Simulation summary

rhombohedral Sr2SbBr in R-3m | PET-MAD-S 1.6 (machine-learned potential) | K0: 26 GPa
Rb2NbF2Br4 in C2/m | PET-MAD-S 1.6 (machine-learned potential) | K0: 11 GPa